With r²SCAN+SOC, we obtain for monoclinic CsBePaS4 in No. 11 a spin-orbit-induced spin splitting in the valence band of 0.00 meV, a valence-band linear Rashba/Dresselhaus spin-splitting coefficient of 0.00 eV Å, a conduction band spin-splitting energy of 0.00 meV and a coefficient α of the linear-in-k spin splitting in the conduction band of 0.00 eV Å.